Calculated properties

When the (010) facet of AuSn<sub>3</sub>Sb (P2<sub>1</sub>/c, no. 14) (film thickness 8.9 Å) is calculated with r2SCAN, the density of states within about 0.2 eV of the Fermi level is 0.390 states/eV per atom. We ran WC on the (111) surface of L12 Pt3Sn (Pm-3m) (6.9 Å film) and found that its density of states within about 0.2 eV of the Fermi level is 0.916 states/eV per atom.